SevenNet-l3i5 (machine-learned potential) run on La2Ni3Si [P-6m2] finished: volume = 19.6 Å³/atom